Calculated properties

Calculations on interstitial O in Rb2Ba22Si8O39 (P4/m) with r2SCAN meta-GGA (remark: may include the filling of a band) yield a binding energy for single-O insertion of 0.56 eV. Calculations on an O interstitial defect in hexagonal Ti5GeSb3 (P63/mcm) with GGA-PBEsol yield a binding energy for single-O insertion of 1.93 eV, a volume change on inserting one O atom of 13.1 Å3 and a change in total magnetic moment of the cell on adding one O atom of 0.00 Bohr magnetons. With DFT-LDA, we obtain for an O interstitial defect in hexagonal Zr5Ge4 (P63/mcm) a binding energy for single-O insertion of 2.63 eV, a volume change on inserting one O atom of 10.4 Å3 and a change in total magnetic moment of the cell on adding one O atom of 0.00 Bohr magnetons. With r²SCAN+U, we obtain for interstitial O in NiSbAsO4 (Pbam) a binding energy for single-O insertion of 1.13 eV, a volume change on inserting one O atom of 4.2 Å3, a change in total magnetic moment of the cell on adding one O atom of 0.00 Bohr magnetons and an unsigned volume change induced by one extra oxygen atom of 4.2 Å3. With r2SCAN meta-GGA, we obtain for an O interstitial defect in hexagonal Hf13TaAs14 (P63) a binding energy for single-O insertion of 2.23 eV, a volume change on inserting one O atom of 11.1 Å3 and a change in total magnetic moment of the cell on adding one O atom of 0.00 Bohr magnetons. Calculations on an O interstitial defect in orthorhombic Hf5Rh2In4 (Pbam) with r2SCAN meta-GGA yield a binding energy for single-O insertion of 3.09 eV, a volume change on inserting one O atom of 2.5 Å3 and a change in total magnetic moment of the cell on adding one O atom of 0.00 Bohr magnetons. With r2SCAN meta-GGA, we obtain for interstitial O in Cs11Sb3O13 (P1) a binding energy for single-O insertion of 1.22 eV, a volume change on inserting one O atom of -8.2 Å3 and a change in total magnetic moment of the cell on adding one O atom of 0.00 Bohr magnetons. Calculations on an O interstitial defect in orthorhombic TiGe (Pnma) with r2SCAN meta-GGA yield a binding energy for single-O insertion of 1.64 eV, a volume change on inserting one O atom of 9.5 Å3 and a change in total magnetic moment of the cell on adding one O atom of 0.00 Bohr magnetons. Calculations on an O interstitial defect in hexagonal HfTe (P-6m2) with r2SCAN meta-GGA yield a binding energy for single-O insertion of 4.07 eV, a volume change on inserting one O atom of 9.0 Å3 and a change in total magnetic moment of the cell on adding one O atom of 0.00 Bohr magnetons. With r2SCAN meta-GGA, we obtain for an O interstitial defect in cubic HfSb (P213) a binding energy for single-O insertion of 2.85 eV, a volume change on inserting one O atom of 11.7 Å3 and a change in total magnetic moment of the cell on adding one O atom of 0.00 Bohr magnetons. With r2SCAN meta-GGA, we obtain for an O interstitial defect in tetragonal Zr3In (I4/mmm) a binding energy for single-O insertion of 5.29 eV, a volume change on inserting one O atom of 5.7 Å3 and a change in total magnetic moment of the cell on adding one O atom of 0.00 Bohr magnetons. With r2SCAN meta-GGA, we obtain for interstitial O in monoclinic Ba5Sn2O9 (C2/m) a binding energy for single-O insertion of 0.81 eV, a volume change on inserting one O atom of 7.1 Å3 and a change in total magnetic moment of the cell on adding one O atom of 0.00 Bohr magnetons. With r²SCAN+U, we obtain for interstitial O in monoclinic CaCo3As8O16 (P2/m) a binding energy for single-O insertion of 1.13 eV, a volume change on inserting one O atom of 2.0 Å3, a change in total magnetic moment of the cell on adding one O atom of 0.00 Bohr magnetons and an unsigned volume change induced by one extra oxygen atom of 2.0 Å3. With r2SCAN meta-GGA, we obtain for interstitial O in Ca3SiO5 (P4/ncc) a binding energy for single-O insertion of 0.01 eV, a volume change on inserting one O atom of 22.8 Å3 and a change in total magnetic moment of the cell on adding one O atom of 0.00 Bohr magnetons. With r2SCAN meta-GGA, we obtain for an O interstitial defect in tetragonal Ti2Ge (P4/nmm) a binding energy for single-O insertion of 4.45 eV, a volume change on inserting one O atom of 5.7 Å3 and a change in total magnetic moment of the cell on adding one O atom of 0.00 Bohr magnetons. With r2SCAN meta-GGA, we obtain for an O interstitial defect in hexagonal Hf5BSb3 (P63/mcm) a binding energy for single-O insertion of 2.43 eV, a volume change on inserting one O atom of 16.1 Å3 and a change in total magnetic moment of the cell on adding one O atom of 0.00 Bohr magnetons. Calculations on an O interstitial defect in tetragonal Hf2Bi (I4/mmm) with r2SCAN meta-GGA yield a binding energy for single-O insertion of 5.52 eV, a volume change on inserting one O atom of 7.0 Å3 and a change in total magnetic moment of the cell on adding one O atom of -1.17 Bohr magnetons. Calculations on interstitial O in tetragonal Ba2NdCu3O6 (P4/mmm) with r2SCAN meta-GGA (remark: 4f moments left out) yield a binding energy for single-O insertion of 1.16 eV, a volume change on inserting one O atom of 0.3 Å3, a change in total magnetic moment of the cell on adding one O atom of 0.00 Bohr magnetons and an unsigned volume change induced by one extra oxygen atom of 0.3 Å3.